Computed values

Within r2SCAN, tetragonal CrN (No. 139) (+2.25% shear strain between [110] and [001]) (remark: doubtful) is found to have an electronic DOS in a window of about ±0.4 eV centered on the Fermi energy of 0.102 states/eV per atom.

tetragonal VMgPI (No. 123) was studied in PBEsol (remark: doubtful), where its electronic DOS in a window of about ±0.4 eV centered on the Fermi energy equals 0.662 states/eV per atom.

Within PBEsol, TiWN2 (P-6m2) (P-6m2 order with 25% unlike pairs) is found to have an electronic DOS in a window of about ±0.4 eV centered on the Fermi energy of 0.247 states/eV per atom and an energy relative to the P-6m2 ordering with 8% unlike pairs of -177.6 meV atom⁻¹.

monoclinic ordered Si₂.₅Ge₀.₅Sb₄ (No. 6) (+3% uniaxial strain along [100]) was studied in LDA (remark: doubtful), where its electronic DOS in a window of about ±0.4 eV centered on the Fermi energy equals 0.312 states/eV per atom.

Nb5N6 (P63/mcm) was studied in PBE (remark: doubtful), where its electronic DOS in a window of about ±0.4 eV centered on the Fermi energy equals 0.294 states/eV per atom.

Within LAK, AlGaNSb (Pc) (+1.5% uniaxial strain along [001], other dimensions held) is found to have an electronic DOS in a window of about ±0.4 eV centered on the Fermi energy of 0.065 states/eV per atom.

TiTaWVC2 (Pm) (+2.25% uniaxial strain along [100]) was studied in PBE, where its electronic DOS in a window of about ±0.4 eV centered on the Fermi energy equals 0.497 states/eV per atom, its E_strain equals 6.934 meV atom⁻¹ and its uniaxial normal stress (compression negative) equals 8.041 GPa.

monoclinic Ge₃Si₂C (No. 8) (+3% shear strain between [001] and [010]) was studied in AM05 (remark: doubtful: the cells may differ in a second way, such as a distortion that only some of them made, so their differences needn't come from the stated change), where its electronic DOS in a window of about ±0.4 eV centered on the Fermi energy equals 0.097 states/eV per atom.